Simulation summary

1. rhombohedral FeRhO3 in R3c: r2SCAN+U crystallographic density Dx 6.61 g/cc
2. trigonal LiBe2CrO4 in P3m1: r2SCAN+U crystallographic density Dx 3.75 g/cc
3. tetragonal ZrSiS (zirconium silicon sulfide) in P4/nmm: GGA-PBE crystallographic density Dx 4.89 g/cc, cohesive energy 5.84 eV/atom, N(EF) 0.14 per eV per atom [experiment: density = 4.91 g/cm³ (tetragonal, directly measured density)]
4. monoclinic AuRu(CN)3 in C2/m: r²SCAN crystallographic density Dx 5.16 g/cc, cohesive energy 5.39 eV/atom
5. BaP2N4 in Imm2: r²SCAN crystallographic density Dx 4.58 g/cc, formation energy with respect to competing phases 39 meV/atom, cohesive energy 5.00 eV/atom
6. tetragonal Cs2MgBr4 in I4/mmm: r2SCAN+rVV10 crystallographic density Dx 4.03 g/cc, formation energy with respect to competing phases 14 meV/atom, cohesive energy 3.27 eV/atom
7. monoclinic WNi3P2 in P21/m: r²SCAN crystallographic density Dx 9.96 g/cc, cohesive energy 5.20 eV/atom, N(EF) 0.34 per eV per atom
8. trigonal Zn7(ClO4)(NO3)13 in P3: r2SCAN+rVV10 crystallographic density Dx 3.21 g/cc, formation energy with respect to competing phases 39 meV/atom, cohesive energy 3.68 eV/atom
9. hexagonal TlMnPO4 in P63: r2SCAN+U crystallographic density Dx 5.12 g/cc, formation energy with respect to competing phases 16 meV/atom
10. monoclinic NiTaO4 in P2/c: r2SCAN+U crystallographic density Dx 8.10 g/cc, formation energy with respect to competing phases 97 meV/atom
11. tetragonal MnTiO4 in I41/a: r²SCAN crystallographic density Dx 4.71 g/cc, formation energy with respect to competing phases 24 meV/atom, cohesive energy 5.86 eV/atom
12. ZnZrNb2N4 in Pnnm: r²SCAN crystallographic density Dx 7.66 g/cc, cohesive energy 6.14 eV/atom, N(EF) 0.02 per eV per atom
13. ZrOS in Pmmn: GGA-PBE crystallographic density Dx 3.60 g/cc, formation energy with respect to competing phases 156 meV/atom, cohesive energy 6.48 eV/atom [experiment: ZrOS (phase not stated): density = 4.87 g/cm³]
14. orthorhombic LiPdTl2Bi2 in F222: GGA-PBE crystallographic density Dx 10.49 g/cc, cohesive energy 2.61 eV/atom, N(EF) 0.38 per eV per atom
15. tetragonal La2MoO6 in I-42m: r²SCAN crystallographic density Dx 5.23 g/cc, formation energy with respect to competing phases 84 meV/atom, cohesive energy 6.49 eV/atom
16. monoclinic HfMoI7 in C2/m: r2SCAN+rVV10 crystallographic density Dx 5.63 g/cc, formation energy with respect to competing phases 7 meV/atom, cohesive energy 3.27 eV/atom
17. monoclinic RbNa3Pt2C4 in P21/m: r²SCAN crystallographic density Dx 4.92 g/cc, formation energy with respect to competing phases 30 meV/atom, cohesive energy 4.71 eV/atom
18. tetragonal NaIr4CdGe4 in P4/mmm: r²SCAN crystallographic density Dx 11.31 g/cc, cohesive energy 4.89 eV/atom, N(EF) 0.37 per eV per atom
19. Ruddlesden–Popper NaLaTiO4: r²SCAN crystallographic density Dx 4.91 g/cc, formation energy with respect to competing phases 2 meV/atom, cohesive energy 6.25 eV/atom
20. cubic Li2CdPb in Fm-3m: r²SCAN crystallographic density Dx 7.05 g/cc, formation energy with respect to competing phases 3 meV/atom, cohesive energy 2.06 eV/atom, N(EF) 0.30 per eV per atom
21. tetragonal Sr2TaSbO6 in I4/m: r²SCAN crystallographic density Dx 6.64 g/cc, formation energy with respect to competing phases 172 meV/atom, cohesive energy 5.81 eV/atom
22. tetragonal KMnSb in P4/nmm: r2SCAN+rVV10 crystallographic density Dx 4.13 g/cc, formation energy with respect to competing phases -165 meV/atom, cohesive energy 2.94 eV/atom
23. monoclinic CaNpF6 in P21/m: r²SCAN crystallographic density Dx 6.41 g/cc, formation energy with respect to competing phases -26 meV/atom, cohesive energy 5.58 eV/atom
24. rhombohedral Ag2PtBr6 in R-3: r2SCAN+rVV10 crystallographic density Dx 6.31 g/cc, formation energy with respect to competing phases -41 meV/atom, cohesive energy 2.78 eV/atom